Calculated properties

Compound; Case; Theory; Remark; Result
bare W(110); "reaction HfCl4 → HfCl3* + Cl* at a full inhibitor layer of hexafluoroacetylacetone (enol) (bound by Hhfac → C5HO2F6* + ½ H2; 2.0 per nm²), 1.48 nm² cell"; r2SCAN+rVV10; an unconfirmed saddle; "r‡(Hf–Cl) for the reacting atoms 3.32 angstrom; r‡(Cl–W) for the reacting atoms 2.55 angstrom"
clean Cu(111) surface; "reaction HfCpCl3 → Hf(C5H5)Cl2* + Cl* (HfCpCl3 = trichloro(cyclopentadienyl)hafnium) at a full inhibitor layer of acetylacetone (enol) (bound by Hacac → C5H7O2* + ½ H2; 2.7 per nm²), surface cell area 1.48 nm²"; r2SCAN+rVV10; the inhibitors move aside, over an unknown barrier; "r‡(Hf–Cl) for the reacting atoms 3.29 angstrom; r‡(Hf–Cu) for the reacting atoms 2.63 angstrom; r‡(Cl–Cu) for the reacting atoms 2.46 angstrom"